Simulation summary

Pt at the Ti position (Pt_Ti) in tetragonal STO (charge -1, spin 1/2, about C1 symmetry, nucleus: O with 1 Ti at 1.81 Å, 1 Pt at 2.17 Å and 3 Sr at 2.53 to 2.91 Å, 2.17 Å from the atom with the most spin) was studied in hybrid DFT (HSE06) (remark: some of the distortion may be the host's own), where its ¹⁷O hyperfine coupling (Axx + Ayy + Azz)/3 equals -133 MHz, its electron–nuclear dipolar coupling constant T for ¹⁷O (A∥ = A_iso + 2T) equals -16.5 MHz, its quadrupolar coupling constant χ of oxygen-17 equals -3.21 MHz, its EFG asymmetry parameter η equals 0.15, its local spin population from Voronoi analysis equals 0.111 electrons and its PAW-sphere s spin population of the atom equals 0.015 electrons.
Mn at the Zr position (Mn_Zr) in monoclinic zirconium dioxide (#14) (charge 0, spin 3/2, about C1 symmetry, nucleus: O with 1 Mn at 1.85 Å and 2 Zr at 2.10 Å, 1.85 Å from the atom with the most spin) was studied in r2SCAN on HSE06 geometries (remark: in a test radical the isotropic part was over 25% off the all-electron value), where its ¹⁷O hyperfine coupling (Axx + Ayy + Azz)/3 equals -0.61 MHz and its electron–nuclear dipolar coupling constant T for ¹⁷O (A∥ = A_iso + 2T) equals 4.53 MHz.
Fe at the Hf position (Fe_Hf) in HZO (#7) (polar orthorhombic phase, Hf and Zr in alternate (001) planes, charge +1, spin 5/2, about C1 symmetry, nucleus: O with 1 Fe at 2.07 Å, 1 Hf at 2.09 Å and 2 Zr at 2.11 to 2.25 Å, 2.07 Å from the atom with the most spin) was studied in PBEsol on HSE06 geometries (remark: a lower, rearranged state exists; not a gapped ground state in this method), where its ¹⁷O hyperfine coupling (Axx + Ayy + Azz)/3 equals -11.1 MHz, its electron–nuclear dipolar coupling constant T for ¹⁷O (A∥ = A_iso + 2T) equals -4.07 MHz, its quadrupolar coupling constant χ of oxygen-17 equals -1.27 MHz and its local spin population from Voronoi analysis equals 0.137 electrons.
Rh at an interstitial site (Rh_i) in α-aluminum oxide (#167) (charge +2, spin 1/2, about Ci symmetry, nucleus: O with 4 Al at 1.85 to 1.98 Å, 4.67 Å from the atom with the most spin, mean of 2 alike) was studied in DD-PBE0 on HSE06 geometries, where its ¹⁷O hyperfine coupling (Axx + Ayy + Azz)/3 equals -3.33 MHz, its electron–nuclear dipolar coupling constant T for ¹⁷O (A∥ = A_iso + 2T) equals -0.69 MHz, its quadrupolar coupling constant χ of oxygen-17 equals 2.29 MHz and its local spin population from Voronoi analysis equals 0.004 electrons.
An O interstitial next to Zr at the Si position (O_i–Zr_Si) in low quartz (silicon dioxide) (charge -1, spin 1/2, about C1 symmetry, nucleus: O with 1 Si at 1.68 Å and 1 Zr at 2.05 Å, part of the defect, 2.04 Å from the atom with the most spin) was studied in hybrid DFT (HSE06), where its ¹⁷O hyperfine coupling (Axx + Ayy + Azz)/3 equals -24.2 MHz, its electron–nuclear dipolar coupling constant T for ¹⁷O (A∥ = A_iso + 2T) equals -73.0 MHz, its quadrupolar coupling constant χ of oxygen-17 equals -4.84 MHz, its EFG asymmetry parameter η equals 0.54, its local spin population from Voronoi analysis equals 0.426 electrons and its PAW-sphere s spin population of the atom equals 0.006 electrons.
Li at an interstitial site next to Al at the Hf position (Li_i–Al_Hf) in monoclinic hafnia (#14) (charge +1, spin 1/2, about C1 symmetry, nucleus: O with 3 Hf at 2.05 to 2.12 Å, 4.93 Å from the atom with the most spin) was studied in hybrid DFT (HSE06), where its ¹⁷O hyperfine coupling (Axx + Ayy + Azz)/3 equals -2.69 MHz, its electron–nuclear dipolar coupling constant T for ¹⁷O (A∥ = A_iso + 2T) equals -2.38 MHz, its local spin population from Voronoi analysis equals 0.013 electrons and its p-orbital spin population in the atom's PAW sphere equals 0.011 electrons.
Mg at the Ga position next to C at the O position (Mg_Ga–C_O) in monoclinic gallium(III) oxide (charge 0, spin 1/2, on the O site with 3 Ga at a mean 1.91 Å and the Ga site with 6 O at a mean 2.00 Å, about C1 symmetry, nucleus: O with 1 C at 1.42 Å and 2 Ga at 1.91 to 2.17 Å, 1.42 Å from the atom with the most spin) was studied in r2SCAN on HSE06 geometries (remark: in a test radical the isotropic part was over 25% off the all-electron value), where its ¹⁷O hyperfine coupling (Axx + Ayy + Azz)/3 equals -28.8 MHz and its electron–nuclear dipolar coupling constant T for ¹⁷O (A∥ = A_iso + 2T) equals -21.9 MHz.
Within r2SCAN on HSE06 geometries, a vacancy on the La sublattice next to Hf at the La position (V_La–Hf_La) in hexagonal lanthana (#164) (charge -3, spin 1/2, about C1 symmetry, nucleus: O with 4 La at 2.32 to 2.45 Å, 4.65 Å from the atom with the most spin) (remark: not fully relaxed; probably depends on the cell's size; in a test radical the isotropic part was over 25% off the all-electron value) is found to have a ¹⁷O hyperfine coupling (Axx + Ayy + Azz)/3 of -4.36 MHz and an electron–nuclear dipolar coupling constant T for ¹⁷O (A∥ = A_iso + 2T) of -4.06 MHz.